Q: What does hybrid DFT (HSE06) give for LaBiO2S (space group P3m1, No. 156)?
A: The calculated minimum direct band gap is 3.855 eV.

Task: estimate the r2SCAN+D3(BJ)-ATM result for BaMgOS (space group P63mc, No. 186).
Answer: volume 22.3 Å³ per atom

Q: What does DFT-PBEsol give for KCO2H (space group Cmcm, No. 63) (remark: without LO-TO splitting)?
A: The highest optical phonon frequency at Γ is 2842 1/cm.

Task: estimate the DFT (r2SCAN) result for Ca4AsSe2Cl (space group I4/mmm, No. 139).
Answer: max. Γ phonon freq. (computed cell) 222.0 1/cm